First-principles data

With TM, we obtain for substitutional Cd on the In site (CdIn) in indium(I) selenide (P63/mmc, no. 194) (on 1 of 16 sublattice sites) a density of states within about 0.4 eV of the Fermi level of 0.270 states/eV per atom.
Calculations on neutral Mo on the Co site (MoCo) (site 2 of 2) in Mo2Ru3Co3 (Amm2, no. 38) (periodic cell with 32 atoms) with DFT-HSE06 yield a density of states within about 0.4 eV of the Fermi level of 0.527 states/eV per atom.
Calculations on substitutional Co on the Ir site (CoIr) in L12 NbIr3 (x_Co = 16.7%) with DFT-r2SCAN yield a density of states within about 0.4 eV of the Fermi level of 0.474 states/eV per atom.
Calculations on substitutional Nb on the Zr site (NbZr) in Zr2Co3Si4 (P21/c, no. 14) (on 1 of 8 sublattice sites) with DFT-r2SCAN yield a density of states within about 0.4 eV of the Fermi level of 0.496 states/eV per atom.
With N12, we obtain for Ti3Ta2NbRu6 (P4mm) a density of states within about 0.4 eV of the Fermi level of 1.112 states/eV per atom.
With DFT-r2SCAN, we obtain for P substituting for Se in La3Se4 (I-43d) (12.5% P) a density of states within about 0.4 eV of the Fermi level of 0.570 states/eV per atom.
Calculations on substitutional Hg on the Ga site (HgGa) in Zr6GaBi (Pm-3, no. 200) (on 1 of 4 sublattice sites) with DFT-HSE06 yield a density of states within about 0.4 eV of the Fermi level of 0.903 states/eV per atom.
With HISS, we obtain for a neutral vanadium monovacancy (v_V) (6-fold site) in V9W4 (R-3m, no. 166) (periodic cell with 52 atoms) a density of states within about 0.4 eV of the Fermi level of 0.462 states/eV per atom.
With DFT-r2SCAN, we obtain for a neutral Pd vacancy (next to 1 Al, 7 Au and 5 Pd) in Pd6Au5Al (Immm) (24-atom cell) a density of states within about 0.4 eV of the Fermi level of 0.349 states/eV per atom.
With PBEsol+D3(BJ), we obtain for substitutional I on the Te site (ITe) in Sn4Sb3Te (Cmmm, no. 65) (on 1 of 4 sublattice sites) a density of states within about 0.4 eV of the Fermi level of 0.492 states/eV per atom.
With rVV10, we obtain for a neutral Te vacancy (site 3 of 5) in Hf4TaSe5Te5 (P3m1) (45-atom cell) (remark: doubtful: the cells may differ in a second way, such as a distortion that only some of them made, so their differences needn't come from the stated change) a density of states within about 0.4 eV of the Fermi level of 0.393 states/eV per atom.
With DFT (LDA), we obtain for substitutional Zn on the Ni site (ZnNi) in hexagonal nickel nitride (on 1 of 18 sublattice sites) a density of states within about 0.4 eV of the Fermi level of 0.589 states/eV per atom.
With DFT-HSE06, we obtain for Ni substituting for Ru (site 1 of 2) in TiTaRu2 (Cmmm) (1 in 12) a density of states within about 0.4 eV of the Fermi level of 0.392 states/eV per atom.
Calculations on In substituting for Zn in Zn2SbNi3O8 (R-3m) (1 in 4) with DFT-HSE06 (remark: not the ground state) yield a density of states within about 0.4 eV of the Fermi level of 0.131 states/eV per atom, a spin polarisation near the Fermi level of 99.92 %, a net spin moment of the cell of 11 μB and a largest spin moment on one atom of 1.669 μB.
With DFT-r2SCAN, we obtain for substitutional Ga on the Si site (GaSi) (site 2 of 2) in barium disilicide (C2/m, no. 12) (on 1 of 16 sublattice sites) (remark: doubtful: the average over energy may be far from the value at the Fermi level itself, and can even change the other way) a density of states within about 0.4 eV of the Fermi level of 0.341 states/eV per atom.
Calculations on a neutral In monovacancy (VIn) (next to 2 N) in In4NAs3 (Amm2, no. 38) (periodic cell with 32 atoms) with DFT-r2SCAN yield a density of states within about 0.4 eV of the Fermi level of 0.354 states/eV per atom.
Calculations on substitutional Ni on the Co site (NiCo) in CoSi4 (P3121, no. 152) (on 1 of 6 sublattice sites) with DFT-PBEsol yield a density of states within about 0.4 eV of the Fermi level of 0.247 states/eV per atom.
Calculations on orthorhombic Cu3AsS4 with SOGGA yield a density of states within about 0.4 eV of the Fermi level of 0.200 states/eV per atom.
With DFT-PBEsol, we obtain for neutral Fe on the Bi site (FeBi) (site 2 of 3) in LaBi3Fe4O12 (Pm, no. 6) (periodic cell with 40 atoms) (remark: doubtful: the moment doesn't fit the electron count, so bands are partly filled on this k-mesh) a density of states within about 0.4 eV of the Fermi level of 0.609 states/eV per atom, a spin polarisation near the Fermi level of -65.97 %, a net spin moment of the cell of 30.12 μB and a largest spin moment on one atom of 3.590 μB.
With DFT-r2SCAN, we obtain for a neutral Pd-on-Ni antisite in ScPd2Ni (P4/mmm) (32-atom cell) a density of states within about 0.4 eV of the Fermi level of 0.625 states/eV per atom, a spin polarisation near the Fermi level of -47.13 % and a largest spin moment on one atom of 0.506 μB.
With DFT-HSE06, we obtain for Hf2Ta3Si4 (P21/c) a density of states within about 0.4 eV of the Fermi level of 0.283 states/eV per atom.
Calculations on PtPdV6SiGe3 (Pm, no. 6) with DFT-r2SCAN yield a density of states within about 0.4 eV of the Fermi level of 0.680 states/eV per atom and an energy of mixing from PtPdV6Si4 and PtPdV6Ge4 in the Pm structure of -0.929 meV/atom.
With DFT (LDA), we obtain for a neutral La monovacancy (VLa) in LaPtSb (P63mc, no. 186) (periodic cell with 24 atoms) a density of states within about 0.4 eV of the Fermi level of 0.516 states/eV per atom.
Calculations on CoTl2GeO6 (R3, no. 146) with DFT-HSE06 yield a density of states within about 0.4 eV of the Fermi level of 0.018 states/eV per atom and a largest spin moment on one atom of 2.690 μB.
Calculations on substitutional As on the P site (AsP) (8-fold site) in La2ScRh4P3 (P-4m2, no. 115) (on 1 of 12 sublattice sites) with DFT-r2SCAN yield a density of states within about 0.4 eV of the Fermi level of 0.548 states/eV per atom.
Calculations on RuPt2Al4 (C2/m, no. 12) with OFR2 yield a density of states within about 0.4 eV of the Fermi level of 0.287 states/eV per atom.
With HISS, we obtain for TiRhCu4 (F-43m, no. 216) a density of states within about 0.4 eV of the Fermi level of 0.500 states/eV per atom.
With rMS-RPBEl, we obtain for a neutral Ti monovacancy (VTi) (site 1 of 2) in TiTaC (R3m, no. 160) (periodic cell with 24 atoms) a density of states within about 0.4 eV of the Fermi level of 0.522 states/eV per atom.
With r2SCAN+rVV10, we obtain for a neutral Se monovacancy (VSe) in MnNiSe2 (P-3m1, no. 164) (periodic cell with 36 atoms) a density of states within about 0.4 eV of the Fermi level of 0.539 states/eV per atom, a spin polarisation near the Fermi level of -20.33 %, a net spin moment of the cell of 57.37 μB and a largest spin moment on one atom of 4.546 μB.
With DFT-PBEsol, we obtain for RhAg7 (Fm-3m, no. 225) a density of states within about 0.4 eV of the Fermi level of 0.480 states/eV per atom.
With DFT-PBEsol, we obtain for neutral C in an interstitial position (C_i) in MgSc2Mn (P4/mmm, no. 123) (periodic cell with 32 atoms) a density of states within about 0.4 eV of the Fermi level of 0.950 states/eV per atom, a spin polarisation near the Fermi level of -30.26 %, a net spin moment of the cell of 5.028 μB and a largest spin moment on one atom of 1.452 μB.
With DFT (LDA), we obtain for a neutral Mn interstitial in MnSn4 (Fmmm) (30-atom cell) a density of states within about 0.4 eV of the Fermi level of 0.577 states/eV per atom, a spin polarisation near the Fermi level of -5.06 %, a net spin moment of the cell of 3.102 μB and a largest spin moment on one atom of 3.240 μB.